First-principles data

[rSCAN] Y2O2Te (yttrium oxytelluride) (space group I4/mmm), +1% (110) biaxial strain: calculated lowest direct bandgap = 2.659 eV
[evGW0@PBEsol] La4Cu4O4SSe3 (space group P4mm): calculated lowest direct bandgap = 2.712 eV
[r2SCAN+D3(BJ)] C12H10P2Te2 (space group P1): calculated lowest direct bandgap = 1.196 eV
[r²SCAN] S3Se3Sn2Ti (space group R3): calculated lowest direct bandgap = 0.758 eV
[HSE12] Hg3MgS4 (space group Amm2), +3.6% shear, axes [001] and [010]: calculated lowest direct bandgap = 1.431 eV
[sX-LDA] AlBr12In3 (space group C2), +1.6% (100) biaxial strain: calculated lowest direct bandgap = 3.498 eV
[CAM-B3LYP] AgAlTiSe4 (space group I-4): calculated lowest direct bandgap = 5.080 eV, median energy of optical excitations = 8.473 eV
[PBE0] B2BaBe2F2O6Zn (space group P-3), pressure: 4 GPa: calculated lowest direct bandgap = 8.463 eV